Simulation summary

gaseous RuCl3(NH2) (name: amidotrichlororuthenium) was studied in ωB97M-V without VV10//ωB97X-D3(BJ) (remark: not checked against measurements), where its mean static electronic polarisability equals 14.3 Å^3.

Within ωB97M-V without VV10//ωB97X-D3(BJ), gaseous CrS (name: chromium monosulfide) (remark: not checked against measurements; spin-contaminated) is found to have a mean static electronic polarisability of 11.0 Å^3.

Within ωB97M-V without VV10//ωB97X-D3(BJ), gaseous Si(CH2Ph)F3 (name: (benzyl)trifluorosilane) (remark: not checked against measurements) is found to have a mean static electronic polarisability of 15.2 Å^3.

Within ωB97M-V without VV10//ωB97X-D3(BJ), gaseous BaBr (name: barium monobromide) (remark: not checked against measurements) is found to have a mean static electronic polarisability of 38.7 Å^3.

Within ωB97M-V without VV10//ωB97X-D3(BJ), gaseous BiF (name: bismuth monofluoride) (remark: not checked against measurements) is found to have a mean static electronic polarisability of 6.79 Å^3.

gaseous YCl2(OiPr) (name: dichloro(isopropoxo)yttrium) was studied in ωB97M-V without VV10//ωB97X-D3(BJ) (remark: not checked against measurements), where its mean static electronic polarisability equals 16.1 Å^3.

gaseous BiMe (name: methylbismuth) was studied in ωB97M-V without VV10//ωB97X-D3(BJ) (remark: not checked against measurements), where its mean static electronic polarisability equals 9.67 Å^3.

gaseous XeF4 (name: xenon tetrafluoride) was studied in ωB97M-V without VV10//ωB97X-D3(BJ) (remark: not checked against measurements), where its mean static electronic polarisability equals 6.66 Å^3.

gaseous BH2(OiPr) (name: isopropoxyborane) was studied in ωB97M-V without VV10//ωB97X-D3(BJ) (remark: not checked against measurements), where its mean static electronic polarisability equals 8.76 Å^3.

gaseous TeCl (name: tellurium monochloride) was studied in ωB97M-V without VV10//ωB97X-D3(BJ) (remark: not checked against measurements), where its mean static electronic polarisability equals 7.99 Å^3.

gaseous SiCl(NCO) (name: chloro(isocyanato)silicon) was studied in ωB97M-V without VV10//ωB97X-D3(BJ) (remark: not checked against measurements), where its mean static electronic polarisability equals 9.93 Å^3.

gaseous FeCp(NH2) (name: amido(cyclopentadienyl)iron) was studied in ωB97M-V without VV10//ωB97X-D3(BJ) (remark: not checked against measurements), where its mean static electronic polarisability equals 13.4 Å^3.

gaseous HfCl3(OtBu) (name: (tert-butoxo)trichlorohafnium) was studied in ωB97M-V without VV10//ωB97X-D3(BJ) (remark: not checked against measurements), where its mean static electronic polarisability equals 20.0 Å^3.

Within ωB97M-V without VV10//ωB97X-D3(BJ), gaseous CoI (name: cobalt monoiodide) (remark: not checked against measurements) is found to have a mean static electronic polarisability of 10.0 Å^3.

gaseous BO(OH) (name: hydroxooxoboron) was studied in ωB97M-V without VV10//ωB97X-D3(BJ) (remark: not checked against measurements), where its mean static electronic polarisability equals 3.10 Å^3.

Within ωB97M-V without VV10//ωB97X-D3(BJ), gaseous CrBr2 (name: chromium dibromide) (remark: not checked against measurements) is found to have a mean static electronic polarisability of 11.5 Å^3.

gaseous SeO2Br2 (name: dibromodioxoselenium) was studied in ωB97M-V without VV10//ωB97X-D3(BJ) (remark: not checked against measurements), where its mean static electronic polarisability equals 12.3 Å^3.

Within ωB97M-V without VV10//ωB97X-D3(BJ), gaseous NiCp(allyl) (name: (allyl)(cyclopentadienyl)nickel) (remark: not checked against measurements) is found to have a mean static electronic polarisability of 17.1 Å^3.

Within ωB97M-V without VV10//ωB97X-D3(BJ), gaseous BO2 (name: boron dioxide) (remark: not checked against measurements) is found to have a mean static electronic polarisability of 4.34 Å^3.

gaseous InHF2 (name: difluorohydridoindium) was studied in ωB97M-V without VV10//ωB97X-D3(BJ) (remark: not checked against measurements), where its mean static electronic polarisability equals 4.84 Å^3.

gaseous Nb(NH2)2 (name: diamidoniobium) was studied in ωB97M-V without VV10//ωB97X-D3(BJ) (remark: not checked against measurements), where its mean static electronic polarisability equals 12.2 Å^3.

Within ωB97M-V without VV10//ωB97X-D3(BJ), gaseous CuCl(OH) (name: chloro(hydroxo)copper) (remark: not checked against measurements) is found to have a mean static electronic polarisability of 8.08 Å^3.

gaseous In(O)Me (name: methyloxoindium) was studied in ωB97M-V without VV10//ωB97X-D3(BJ) (remark: not checked against measurements), where its mean static electronic polarisability equals 7.91 Å^3.

Within ωB97M-V without VV10//ωB97X-D3(BJ), gaseous Cu(OMe) (name: methoxocopper) (remark: not checked against measurements) is found to have a mean static electronic polarisability of 6.67 Å^3.

gaseous InCl2(dmae) (name: dichloro(2-dimethylaminoethoxo)indium) was studied in ωB97M-V without VV10//ωB97X-D3(BJ) (remark: not checked against measurements), where its mean static electronic polarisability equals 17.9 Å^3.

gaseous InMe2(tBu) (name: (tert-butyl)dimethylindium) was studied in ωB97M-V without VV10//ωB97X-D3(BJ) (remark: not checked against measurements), where its mean static electronic polarisability equals 17.3 Å^3.

gaseous ZnEt2(OMe2) (name: (dimethyl ether)diethylzinc) was studied in ωB97M-V without VV10//ωB97X-D3(BJ) (remark: not checked against measurements), where its mean static electronic polarisability equals 16.4 Å^3.

Within ωB97M-V without VV10//ωB97X-D3(BJ), gaseous InH2(NEtMe) (name: (ethylmethylamido)dihydridoindium) (remark: not checked against measurements) is found to have a mean static electronic polarisability of 13.1 Å^3.

gaseous S(OH)(OiPr) (name: hydroxo(isopropoxo)sulfur) was studied in ωB97M-V without VV10//ωB97X-D3(BJ) (remark: not checked against measurements), where its mean static electronic polarisability equals 10.4 Å^3.

gaseous Ti(NH2)2(NMe2) (name: diamido(dimethylamido)titanium) was studied in ωB97M-V without VV10//ωB97X-D3(BJ) (remark: not checked against measurements), where its mean static electronic polarisability equals 14.2 Å^3.

gaseous FeH(CO)4 (name: tetracarbonylhydridoiron) was studied in ωB97M-V without VV10//ωB97X-D3(BJ) (remark: not checked against measurements), where its mean static electronic polarisability equals 13.5 Å^3.

gaseous MoH(CO)2 (name: dicarbonylhydridomolybdenum) was studied in ωB97M-V without VV10//ωB97X-D3(BJ) (remark: not checked against measurements), where its mean static electronic polarisability equals 11.1 Å^3.